First-principles data

| Formula | Case | Functional | Remark | C_Q (e²qQ/h) of ⁷¹Ga [MHz] | Quadrupole asymmetry parameter η |
|---|---|---|---|---|---|
| reduced-density amorphous InGaZnO₄ (ρ = 5.24 g cm⁻³) | Ga atom (neighbours O at 1.80, 1.82 and 1.84 Å; H at 1.70 Å; nearest metal Ga at 3.11 Å; 1.7 Å from the defect) at an O vacancy holding one H (charge +1; as H on metal; the missing O was bonded to 2 Ga and 2 Zn; nearest metals Ga at 1.8 Å, Ga at 1.9 Å, Zn at 2.6 Å, Zn at 3.3 Å and Zn at 3.6 Å) | r²SCAN | such values missed their lab check; a learned potential made the glass | -19.4 | 0.73 |